| Compound | Space group | Functional | Remark | Result |
|---|---|---|---|---|
| AlRh$_4$ | I4/m, No. 87 | DFT (r2SCAN) | - | elastic constant (C16) -36.3 GPa |
| SnNi$_2$Ti$_2$ | P4/mbm, No. 127 | DFT (r2SCAN) | - | elastic constant (C11) 258 GPa; elastic constant (C12) 110 GPa; elastic constant (C13) 118 GPa; elastic constant (C33) 214 GPa; elastic constant (C44) 81.4 GPa; elastic constant (C66) 74.8 GPa |
| Rb3Bi5Cu2S10 | Pnnm | r²SCAN+rVV10 | - | elastic constant (C44) 17.7 GPa; elastic constant (C55) 28.7 GPa; elastic constant (C66) 16.5 GPa |
| LaYNi2 | Pmc21 | DFT (r2SCAN) | - | elastic constant (C11) 95.7 GPa; elastic constant (C12) 69.8 GPa; elastic constant (C13) 62.1 GPa; elastic constant (C22) 92.1 GPa; elastic constant (C23) 49.8 GPa; elastic constant (C33) 86.1 GPa |
| ZnIrMg$_2$ | Cmcm, No. 63 | DFT (r2SCAN) | - | elastic constant (C11) 151 GPa; elastic constant (C12) 49.7 GPa; elastic constant (C13) 47.7 GPa; elastic constant (C22) 201 GPa; elastic constant (C23) 59.9 GPa; elastic constant (C33) 183 GPa |
| ZnPd$_9$Ta$_2$ | P4/mmm, No. 123 | DFT (r2SCAN) | - | elastic constant (C11) 292 GPa; elastic constant (C12) 163 GPa; elastic constant (C13) 158 GPa; elastic constant (C33) 275 GPa; elastic constant (C44) 108 GPa; elastic constant (C66) 114 GPa |
| AgCuSe | Cmcm | DFT (r2SCAN) | - | elastic constant (C44) 7.3 GPa; elastic constant (C55) 10.0 GPa; elastic constant (C66) 19.4 GPa |
| Mg3Pd4Ag | R-3m | DFT (r2SCAN) | elastically unstable | elastic constant (C11) 171 GPa; elastic constant (C12) 98.4 GPa; elastic constant (C13) 70.4 GPa; elastic constant (C33) 197 GPa; elastic constant (C44) 11.4 GPa; elastic constant (C14) -39.3 GPa |
| BiAgSrTe$_3$ | P2$_1$/m, No. 11 | r²SCAN+rVV10 | - | elastic constant (C44) 15.3 GPa; elastic constant (C55) 14.9 GPa; elastic constant (C66) 33.5 GPa; elastic constant (C15) -2.2 GPa; elastic constant (C25) -0.7 GPa; elastic constant (C35) -1.1 GPa |
| AgIr$_5$Sc$_6$ | Immm, No. 71 | DFT (r2SCAN) | - | elastic constant (C11) 264 GPa; elastic constant (C12) 114 GPa; elastic constant (C13) 107 GPa; elastic constant (C22) 259 GPa; elastic constant (C23) 111 GPa; elastic constant (C33) 265 GPa |
| Zr$_9$LaO$_{20}$ | P1, No. 1 | DFT (r2SCAN) | - | elastic constant (C11) 269 GPa; elastic constant (C12) 146 GPa; elastic constant (C13) 157 GPa; elastic constant (C22) 358 GPa; elastic constant (C23) 137 GPa; elastic constant (C33) 329 GPa |
| Al$_2$Cu$_2$PtPdZr$_2$ | P$\bar{4}$m2, No. 115 | DFT (r2SCAN) | - | elastic constant (C11) 208 GPa; elastic constant (C12) 124 GPa; elastic constant (C13) 144 GPa; elastic constant (C33) 186 GPa; elastic constant (C44) 44.2 GPa; elastic constant (C66) 21.6 GPa |
| Ag$_2$AsTeS$_4$ | P1, No. 1 | r²SCAN+rVV10 | - | elastic constant (C45) 1.9 GPa; elastic constant (C46) -3.8 GPa; elastic constant (C56) 1.2 GPa |
| V$_2$Mn$_3$Co$_3$O$_{16}$ | P1, No. 1 | r²SCAN+U | - | elastic constant (C45) 0.6 GPa; elastic constant (C46) 0.0 GPa; elastic constant (C56) -1.0 GPa |
| BaFeP$_2$O$_8$ | C2/m, No. 12 | r²SCAN+U | - | elastic constant (C11) 83.5 GPa; elastic constant (C12) 42.8 GPa; elastic constant (C13) 24.7 GPa; elastic constant (C22) 182 GPa; elastic constant (C23) 53.0 GPa; elastic constant (C33) 119 GPa |
| La$_5$SiTe$_4$ | I4/m, No. 87 | r²SCAN+rVV10 | - | elastic constant (C11) 127 GPa; elastic constant (C12) 33.1 GPa; elastic constant (C13) 14.7 GPa; elastic constant (C33) 154 GPa; elastic constant (C44) 17.8 GPa; elastic constant (C66) 33.2 GPa |